zincblende InP (F-43m), Vac_P–Sn_In, charge +1, spin 1/2, about Cs symmetry, nucleus: In with 4 P at 2.55 to 2.57 Å, 7.22 Å from the atom with the most spin by PBEsol on HSE06 geometries (remark: this charge is never the stable one) → ∫(ρ↑ − ρ↓) dV over the atom's Voronoi cell 0.008 electrons
alpha-quartz SiO2, K_i–C_O, charge 0, spin 1/2, about C1 symmetry, nucleus: K with 8 O at 2.48 to 3.01 Å, part of the defect, 4.96 Å from the atom with the most spin by PBEsol on HSE06 geometries → ∫(ρ↑ − ρ↓) dV over the atom's Voronoi cell 0.000 electrons
HfZrO4 (Pc), Sc_Hf, polar orthorhombic phase, Hf and Zr in alternate (001) planes, charge +1, spin 1, about C1 symmetry, nucleus: Hf with 7 O at 2.02 to 2.25 Å, 2.25 Å from the atom with the most spin by DD-PBE0 on HSE06 geometries (remark: a lower, rearranged state exists) → ∫(ρ↑ − ρ↓) dV over the atom's Voronoi cell -0.012 electrons
4H-SiC (P6_3mc), Au_Si, 4H polytype, charge -2, spin 1/2, on the hexagonal site of Si, about Cs symmetry, nucleus: Si with 4 C at 1.80 to 1.91 Å, 3.07 Å from the atom with the most spin, mean of 2 alike by DD-PBE0 on HSE06 geometries → ∫(ρ↑ − ρ↓) dV over the atom's Voronoi cell 0.009 electrons
cubic Y2O3, Hf_Y–Hf_Y, charge -1, spin 1/2, on the Y site with 6 O at a mean 2.28 Å and the Y site with 6 O at a mean 2.28 Å, about C1 symmetry, nucleus: Y with 6 O at 2.25 to 2.36 Å, 3.77 Å from the atom with the most spin by HSE06 → ∫(ρ↑ − ρ↓) dV over the atom's Voronoi cell 0.153 electrons, site-projected net spin of s character (PAW sphere) 0.007 electrons, Np↑ − Np↓ in the atom's PAW sphere 0.025 electrons, d-orbital spin population in the atom's PAW sphere 0.066 electrons, f-electron spin density integrated over the atomic PAW sphere 0.005 electrons
hafnon (HfSiO4), La_Hf–F_O, charge -1, spin 1/2, about Cs symmetry, nucleus: La with 7 O at 2.31 to 2.46 Å and 1 F at 2.42 Å, part of the defect, 4.18 Å from the atom with the most spin by DD-PBE0 on HSE06 geometries (remark: this charge is never the stable one) → ∫(ρ↑ − ρ↓) dV over the atom's Voronoi cell 0.000 electrons
c-Si, S_Si–Ge_Si, charge +1, spin 1/2, about C3v symmetry, nucleus: Si with 4 Si at 2.35 to 2.36 Å, 7.97 Å from the atom with the most spin, mean of 3 alike by r²SCAN on HSE06 geometries → ∫(ρ↑ − ρ↓) dV over the atom's Voronoi cell 0.008 electrons
diamond (C), Vac_C–S_C, charge -1, spin 1/2, about D3d symmetry, nucleus: C with 3 C at 1.52 to 1.55 Å and 1 S at 1.97 Å, 1.97 Å from the atom with the most spin, mean of 6 alike by r²SCAN on HSE06 geometries → ∫(ρ↑ − ρ↓) dV over the atom's Voronoi cell 0.088 electrons
anatase TiO2 (I4_1/amd), Ni_Ti, charge +1, spin 1/2, about Cs symmetry, nucleus: Ti with 6 O at 1.81 to 2.17 Å, 2.17 Å from the atom with the most spin by HSE06 (remark: a lower, rearranged state exists) → ∫(ρ↑ − ρ↓) dV over the atom's Voronoi cell -0.015 electrons, site-projected net spin of s character (PAW sphere) -0.001 electrons, Np↑ − Np↓ in the atom's PAW sphere -0.002 electrons, d-orbital spin population in the atom's PAW sphere -0.014 electrons
zincblende GaAs, Vac_Ga–Se_As, charge -1, spin 1/2, about Cs symmetry, nucleus: As with 4 Ga at 2.45 to 2.47 Å, 4.15 Å from the atom with the most spin, mean of 2 alike by PBEsol on HSE06 geometries (remark: probably depends on the cell's size) → ∫(ρ↑ − ρ↓) dV over the atom's Voronoi cell 0.025 electrons
monoclinic HfO2 (P21/c), Ti on Hf's site next to interstitial N, charge 0, spin 1/2, about C1 symmetry, nucleus: Ti with 7 O at 1.94 to 2.54 Å and 1 N at 2.04 Å, part of the defect, 2.04 Å from the atom with the most spin by r²SCAN on HSE06 geometries (remark: this charge is never the stable one) → ∫(ρ↑ − ρ↓) dV over the atom's Voronoi cell -0.041 electrons
zincblende SiGe, Zn_i, an ordered alloy, charge +1, spin 1/2, about Td symmetry, nucleus: Si with 4 Ge at 2.40 Å, 4.63 Å from the atom with the most spin, mean of 12 alike by PBEsol on HSE06 geometries (remark: another electronic state than HSE06's; not a gapped ground state in this method) → ∫(ρ↑ − ρ↓) dV over the atom's Voronoi cell 0.004 electrons
zincblende GaP, Zn_Ga–Mg_Ga, charge -1, spin 1/2, about Cs symmetry, nucleus: Ga with 4 P at 2.32 to 2.37 Å, 2.32 Å from the atom with the most spin, mean of 2 alike by r²SCAN on HSE06 geometries (remark: probably depends on the cell's size) → ∫(ρ↑ − ρ↓) dV over the atom's Voronoi cell -0.001 electrons
β-Si3N4, Ti_Si–B_Si, charge 0, spin 1/2, about Cs symmetry, nucleus: Ti with 4 N at 1.86 to 1.96 Å, part of the defect, 1.96 Å from the atom with the most spin by DD-PBE0 on HSE06 geometries → ∫(ρ↑ − ρ↓) dV over the atom's Voronoi cell -0.014 electrons
wurtzite ZnO, Mo_Zn, charge +3, spin 1/2, about Cs symmetry, nucleus: O with 3 Zn at 1.95 to 1.98 Å and 1 Mo at 2.16 Å, 2.16 Å from the atom with the most spin by r²SCAN on HSE06 geometries → ∫(ρ↑ − ρ↓) dV over the atom's Voronoi cell 0.018 electrons
tetragonal SrTiO3, Ag_Ti, charge -2, spin 1/2, about Ci symmetry, nucleus: Ti with 6 O at 1.80 to 2.02 Å, 3.89 Å from the atom with the most spin, mean of 2 alike by r²SCAN on HSE06 geometries (remark: some of the distortion may be the host's own) → ∫(ρ↑ − ρ↓) dV over the atom's Voronoi cell 0.012 electrons